Simulation summary

Calculations on CaScTiPt2 (space group I-4m2) with HSE06 hybrid DFT (remark: without LO-TO splitting) yield a highest Γ-point phonon frequency of 292 cm^-1.
With HSE06 hybrid DFT, we obtain for Cd4MgZnSe5Te (space group Cm) (-3% biaxial strain in the (001) plane) (remark: without LO-TO splitting) a highest Γ-point phonon frequency of 312 cm^-1.
With DFT-LDA, we obtain for In2SSe2 (space group R-3m) (remark: without LO-TO splitting) a highest Γ-point phonon frequency of 218 cm^-1.
With PET-OMAD-S (machine-learned potential), we obtain for 4H hexagonal elemental silver (-2% biaxial strain in the (0001) plane) (remark: without LO-TO splitting) a highest Γ-point phonon frequency of 175 cm^-1.